[PET-OMAD-S (machine-learned potential)] TiMoN2 (P-6m2): energy of formation = -1.2 eV per atom
[PET-OMAD-S+D3(BJ) (machine-learned potential)] ordered Sb2Se1.5Te1.5 (Pm, No. 6), atomically thin sheet, 1 ML: energy of formation = 0.0 eV per atom